First-principles data

orthorhombic Sc4Cu3AgO8 [Imm2, no. 44] / DFT-PBEsol / energy of mixing from ScCuO2 and ScAgO2 in the P63/mmc structure 6.371 meV/atom